bare NiSi(010), in the setting Pnma, whose b is the shortest axis versus amorphous SiO2 with 4.1 OH per nm², initial uptake of HfCl4 after the inhibitor aniline (100 Pa; a layer with a one-molecule gap in each cell wherever it stays), P$_{prec}$ = 10 Pa by transition-state theory on r2SCAN+rVV10 (no better than guessing on published processes) (remark: this method missed its lab check on sticking probabilities; first steps on ideal surfaces, not a film's selectivity; one patch of a glass that a learned potential made; the limits are for a further step that takes 1 s or no time; the slab has a lower form; this approach missed its lab check on selectivity; uptake on NiSi(010) may be too low) => lower limit of log10 of the uptake rate on NiSi(010) over that on SiO$_{2}$ at 150 °C -4.0, lower limit of log10 of the uptake rate on NiSi(010) over that on SiO$_{2}$ at 250 °C -6.5, lower limit of log10 of the uptake rate on NiSi(010) over that on SiO$_{2}$ at 350 °C -8.1, upper limit of the base-10 logarithm of the uptake rate on NiSi(010) relative to SiO$_{2}$ at 150 °C 0.0, upper limit of the base-10 logarithm of the uptake rate on NiSi(010) relative to SiO$_{2}$ at 250 °C 0.0, upper limit of the base-10 logarithm of the uptake rate on NiSi(010) relative to SiO$_{2}$ at 350 °C 0.0